With EAM (force field), we obtain for WTi in Pm$\bar{3}$m (+0.5% biaxial strain in the (001) plane) a lowest zone-center optical phonon frequency (negative if imaginary) of 247.2 cm^-1.
With DFT (PBE), we obtain for AlGa$_{5}$As$_{5}$P in P3m1 a conduction-band effective mass of 0.04 m_0.
Calculations on CuAuK$_{2}$O$_{4}$ in Amm2 with PBEsol+U (remark: doubtful) yield a hole conductivity effective mass (directional harmonic mean) of 2.280 m_0.
Calculations on Pb$_{2}$NaTlI$_{6}$ in P4/mmm with PET-MAD-S 1.6 (machine-learned potential) yield a mean atomic volume of 49.6 Å³/atom.
Calculations on MoTiSr$_{3}$O$_{7}$ in I4mm (-1.6% uniaxial strain along [100]) with PET-OMat-S (machine-learned potential) yield a mean atomic volume of 13.7 Å³/atom.
Calculations on triclinic Li4H4SeSO10 in No. 1 (uniaxially strained by +1% along [100]) with DFT (PBEsol) yield a mean atomic volume of 10.8 Å³/atom.
Calculations on Mo$_{2}$S$_{3}$ (dimolybdenum trisulfide) in P2$_{1}$/m (-2.4% biaxial strain in the (100) plane) with GFN1-xTB (tight binding) (remark: doubtful: it relaxed to a cell whose proportions differ from the given one's by over 8%) yield a density of states N(E) averaged over approximately E$_{F}$ ± 0.2 eV of 0.319 states/eV per atom, a total energy per atom referenced to zero strain of 8.688 meV per atom and an average in-plane normal stress (+ tensile, − compressive) of -3.003 GPa.
With SevenNet-l3i5 (machine-learned potential), we obtain for V$_{3}$Nb$_{3}$As$_{2}$ in R32 (+0.8% uniaxial strain along [11-20]) a total energy per atom referenced to zero strain of 0.588 meV per atom and a stress along the uniaxial loading direction (positive for tension) of 1.560 GPa.
Calculations on PbHgMn$_{2}$ in P4/mmm with DFT (PBE) (remark: not the ground state) yield a lowest zone-center optical phonon frequency (negative if imaginary) of 46.01 cm^-1.
With GFN1-xTB (tight binding), we obtain for Ti (titanium) in P6/mmm (+1% uniaxial strain along [11-20]) a total energy per atom referenced to zero strain of 1.224 meV per atom and a stress along the uniaxial loading direction (positive for tension) of 1.613 GPa.
Calculations on HfTiGe$_{2}$Si$_{2}$ in C2 with DFT (PBE) (remark: doubtful: it includes the strain energy of another functional's geometry) yield an enthalpy of formation of -0.42 eV per atom.
With DFT (r2SCAN), we obtain for CuPt$_{2}$Co$_{5}$ in P3m1 (+1% biaxial strain in the (0001) plane) a density of states N(E) averaged over approximately E$_{F}$ ± 0.2 eV of 0.817 states/eV per atom, a spin polarisation in the vicinity of the Fermi level of -64.95 % and a largest local magnetic moment (spin contribution) of 2.075 Bohr magnetons.